Computed values

indium gallium oxide (amorphous, 2 In per 1 Ga), In atom (bonded to 6 O; 3.44 Å from the defect) at an O vacancy holding one H (charge -1; as H on metal; the missing O was bonded to 1 In and 2 Ga; nearest metals In at 1.5 Å, Ga at 2.1 Å, Ga at 2.1 Å, In at 3.2 Å and Ga at 3.4 Å) by r2SCAN (remark: not checked against measurements; a learned potential made the glass; the structure isn't a minimum in HSE06; it may ionize in a larger cell; metals trap two of the electrons, and in HSE06 such forms are almost never as stable as charge +1; without the cell's charged background, about 0.2 eV higher per unit of positive charge; with the core hole its sign may differ) => initial-state In 1s core-level binding energy shift relative to the In average in the defect-free film -0.27 eV, initial-state ΔBE(In 1s) vs. the same atom without the defect -0.17 eV
copper (space group No. 225), Mn-Ti complex formed by replacing two Cu atoms with one Mn and one Ti, 108-site cell, d_pair = 3.56 Å, site-to-site distance 3.57 Å, 4 host neighbors in common by r2SCAN => change in total relaxation volume on association of the two defects 0.0 Å³, maximum host-atom displacement 0.06 Å, net Bader charge of manganese 0.73 e, shortest Mn-Cu interatomic distance 2.56 Å, distance of the manganese atom from its nominal lattice position 0.00 Å, net Bader charge of titanium 1.39 e
α-gallium mononitride, Be–Be defect pair (BeGa–BeGa), charge -1, spin 1/2, about Cs symmetry, nucleus: Ga with 4 N at 1.93 to 1.98 Å, 2.88 Å from the atom with the most spin by DD-PBE0 on HSE06 geometries => CQ(⁶⁹Ga) -11.3 MHz, Voronoi spin population of the atom -0.002 electrons
cubic boron nitride, H incorporated on the N sublattice (HN), 1×10²⁰ cm⁻³ neutral defects, H displaced from the lattice site after relaxation by HSE06 (partly with r²SCAN force constants) + T-matrix and Boltzmann transport (remark: the same calculation in r2SCAN missed its lab check; from a small supercell, whose images affect the defect strongly; rough, as a distortion around the defect is nearly unstable) => lattice thermal conductivity κL at 200 K 521 W/(m·K), lattice thermal conductivity κL at 400 K 264 W/(m·K), lattice thermal conductivity κL at 600 K 228 W/(m·K)
N diffusion along the coincidence interface of Ru(0001) with Ti-terminated TiN(111), matched at 16:13 surface cells, rotated by 13.9°, TiN strained by 0.3% and 0.3% by r2SCAN (remark: this method missed its lab check; an idealized interface) => Em of interstitial N along [2-1-10] 2.56 eV, Em of interstitial N along [01-10] 2.56 eV
ligand redistribution CuI(g) + SiH(CH3)3(g) → CuH(g) + SiI(CH3)3(g) by collision-limit rate theory on r²SCAN-D4//ωB97X-D3(BJ) (remark: not checked against measurements; no saddle was found, and the real rate may be far lower) => log10 of an upper limit on the rate constant (cm³ molecule⁻¹ s⁻¹) at 100 °C in the high-pressure limit -17.6, log10 of an upper limit on the rate constant (cm³ molecule⁻¹ s⁻¹) at 200 °C in the high-pressure limit -15.9, log10 of an upper limit on the rate constant (cm³ molecule⁻¹ s⁻¹) at 300 °C in the high-pressure limit -14.8, log10 of an upper limit on the rate constant (cm³ molecule⁻¹ s⁻¹) at 400 °C in the high-pressure limit -14.1
missing O atom near the interface of an Al2SiO5 film on GaN(0001), 5.0 Å into the amorphous Al2SiO5 from interface 1, the Ga face, (0001), of GaN against Al2SiO5, total charge 0, reaction: the O vacancy + H2 → 2 H on its cations by r²SCAN+rVV10 + transition-state theory with a kT/h prefactor (remark: one path at one site in one model; may include a change elsewhere in the stack; not checked against measurements) => common logarithm of the forward rate coefficient in s⁻¹, with zero-point correction, at 125 °C -8.9, common logarithm of the forward rate coefficient in s⁻¹, with zero-point correction, at 400 °C 0.3, zero-point-corrected log10 of the reverse reaction rate in s⁻¹ at 125 °C -15.9, zero-point-corrected log10 of the reverse reaction rate in s⁻¹ at 400 °C -3.9
bare GaAs(110), etch step SOCl2(g) → Cl (on 1 Ga) + SOCl (on 1 As) (SOCl2 breaking its S-Cl bond), 1.35 nm² cell by transition-state theory on rev-vdW-DF2//r²SCAN+rVV10 (remark: not checked against measurements; a lower path may exist) => log10 of the rate of passage through the TS in s⁻¹ per free site from the gas-phase reactant at 1 Torr and 600 °C 3.5, log10 of the rate constant in s⁻¹ for reaction from the adsorbed state at 25 °C 11.7, log10 of the rate constant in s⁻¹ for reaction from the adsorbed state at 250 °C 12.0, log10 of the rate constant in s⁻¹ for reaction from the adsorbed state at 600 °C 12.2
hexagonal lanthanum(III) oxide (space group No. 164), Al–vacancy defect pair (AlLa–VLa), charge -3, C1 but nearly Cs symmetry, atom: the defect's Al, with 4 O and 1 La as neighbours by r2SCAN => Einstein frequency along the stiffest axis (all other atoms fixed) 531 1/cm, Einstein-oscillator wavenumber ν̃_E for one atom vibrating along its second-stiffest axis in an otherwise rigid lattice 480 1/cm, lowest principal Einstein frequency of the atom with the rest of the lattice held fixed 440 1/cm
a-HfO2/ML-WS2, S vacancy (charge 0; 1.5 Å into the monolayer WS2 from the interface; nearest its centre are W at 2.4 Å, W at 2.4 Å and W at 2.4 Å) in a stack by PBEsol on HSE06+D3(BJ) geometries (remark: atoms' shifts narrowly missed their lab check; one small model of the interface) => initial-state W 4f XPS shift produced by the defect at a single atomic site 3.9 Å from its center 0.04 eV, initial-state ΔBE(W 4f) due to the defect (avg. of 2 atoms, 4.0 Å from defect center) 0.04 eV, initial-state Hf 4f XPS shift produced by the defect at a single atomic site 4.0 Å from its center -0.01 eV, initial-state O 1s XPS shift produced by the defect at a single atomic site 4.1 Å from its center -0.01 eV
indium zinc oxide (amorphous, 1 In per 2 Zn), Zn atom (bonded to 4 O; 2.69 Å from the defect) at interstitial H (charge +1; as a hydroxyl; nearest metals Zn at 2.4 Å, Zn at 2.5 Å, Zn at 2.6 Å, Zn at 2.7 Å and In at 2.7 Å) by r2SCAN (remark: such values missed their lab check; a learned potential made the glass) => ⁶⁷Zn NQCC (C_Q) 20.6 MHz, quadrupolar asymmetry 0.32
Si dangling bond (backed by three O) with Sb in place of the Si near the interface of nitrided SiO2 on Si(001), d_int = 5.9 Å (in a-SiO2, from interface #1) by HSE06 (remark: one site in one model; not checked against measurements) => passivation reaction energy (negative if exothermic) exchanging atoms with rhombohedral Sb and Si (Fermi level at mid-gap of Si) 1.71 eV